Computed values

At the HSE06 hybrid DFT level, orthorhombic Fe₃PtNi₂ (space group Pmma, No. 51) (remark: doubtful: it includes the strain energy of another functional's geometry) shows a formation energy of -0.26 eV/atom.
At the RPA@r²SCAN level, tetragonal Sc₅Tl₃ (space group P4/mmm, No. 123) (remark: doubtful: it includes the strain energy of another functional's geometry) shows a formation energy of -0.23 eV/atom.
According to r²SCAN-L, tetragonal Ti₅Se₄ (space group I4/m, No. 87) (remark: doubtful: it includes the strain energy of another functional's geometry) has a formation energy of -1.09 eV/atom.
According to PET-MAD-S 1.6 (machine-learned potential), Pb3Sn2HgS6 (space group C2/m) has a formation energy of -0.51 eV/atom.
According to MACE-MPA-0 (machine-learned potential), tetragonal MnPt₁₄Sn (space group P4/mmm, No. 123) has a formation energy of -0.18 eV/atom.
At the LAK level, orthorhombic In₃BP₄ (space group Amm2, No. 38) (remark: doubtful: it includes the strain energy of another functional's geometry) shows a formation energy of -0.14 eV/atom.
According to DFT (PBEsol), tetragonal InSe (indium monoselenide) (space group I4/mmm, No. 139) has a formation energy of -0.46 eV/atom. In the lab, InSe (phase not stated) shows a formation enthalpy of -118 kJ/mol (powder, 298.15 K, uncertainty 13 kJ/mol, auxiliary data not documented, oxygen combustion calorimetry).
At the RPA@r²SCAN level, cubic TiMnCoSn (space group F4̄3m, No. 216) shows a formation energy of -0.28 eV/atom.
At the r2SCAN meta-GGA level, BaZn2O3 (space group Immm) shows a formation energy of -2.06 eV/atom.
At the SCAN level, cubic LiZrIrSn (space group P4̄3m, No. 215) (remark: doubtful: it includes the strain energy of another functional's geometry) shows a formation energy of -0.58 eV/atom.
According to DFT (PBEsol), tetragonal Li₂ZnGeTe₄ (space group I4̄2m, No. 121) has a formation energy of -0.44 eV/atom.
According to HSE06 hybrid DFT, tetragonal Sr₂Ca₂Sb₂S (space group I4/mmm, No. 139) has a formation energy of -1.47 eV/atom.